Calculated properties

Task: estimate the DFT-r2SCAN result for a neutral vacant lanthanum site (next to 1 S, 2 Se and 3 Te) in La4Te2SeS (space group P2/m, monoclinic) (32-atom cell).
Answer: electronic density of states near the Fermi level (within about 0.4 eV) 0.478 states/eV per atom

Q: What does DFT-HSE06 give for a (11-20)-oriented LaAgSeTe surface (space group R-3m, rhombohedral) (4.7 Å film)?
A: The avg. NN distance rNN is 2.767 angstrom, the slab thickness d between the centres of the outermost atoms is 3.031 angstrom and the shortest nearest-neighbor distance is 2.717 angstrom.

Q: What does DFT (LDA) give for In3AlGa2P6 (space group Cm, monoclinic)?
A: The me* is 0.09 m₀.

Task: estimate the DFT (LDA) result for the (010) surface of La2Co2Ge2N (space group C2/m) (7.9 Å film).
Answer: electronic density of states near the Fermi level (within about 0.2 eV) 0.830 states/eV per atom

Q: What does mBEEF give for the (100) surface of ZrMnPt2 (space group I4/mmm) (10.0 Å film)?
A: The calculated electronic band gap is 0.00 eV.

Q: What does DFT-PBEsol give for Mg3Se2Te (space group Cc)?
A: The E_form is -1.08 eV per atom.

Q: What does SevenNet-l3i5 (machine-learned potential) give for a (11-20)-oriented Gd2CCl surface (space group R-3m, rhombohedral) (5.5 Å film)?
A: The surface energy is 0.84 J m-2.

Task: estimate the DFT-r2SCAN result for a substitutional tungsten impurity at the antimony site in Y4SbAsSe2 (space group P2/m, monoclinic) (1 in 4).
Answer: cell parameter a 7.236 angstrom, unit cell dimension b 4.171 angstrom, unit-cell parameter c 7.222 angstrom, average nearest-neighbor distance at the 6-coordinate dopant site 2.762 angstrom and atomic volume change ΔΩ/Ω0 0.099 %

Q: What does DFT (LDA) give for a (100)-oriented Pb2HgS3 surface (space group C2/m, monoclinic) (12.0 Å film)?
A: The E_vac − E_VBM is 4.84 eV.

Task: estimate the r2SCAN+rVV10 result for a substitutional cadmium impurity at the aluminum site in YPd2Al3 (space group P6/mmm, hexagonal) (1 in 18).
Answer: substitution energy 1.03 eV

Q: What does DFT-PBEsol give for a neutral molybdenum-on-rhodium antisite (site 2 of 3) in Mo2IrRh5 (space group Amm2, orthorhombic) (32-atom cell)?
A: The electronic density of states near the Fermi level (within about 0.4 eV) is 0.722 states/eV per atom.

Q: What does HISS give for a substitutional aluminum impurity at the gallium site (5-fold site) in KGa3 (space group F222, orthorhombic) (1 in 18)?
A: The calculated largest Eg near the Fermi energy is 0.601 eV and the calculated gap between the highest occupied and lowest unoccupied levels is 0.601 eV.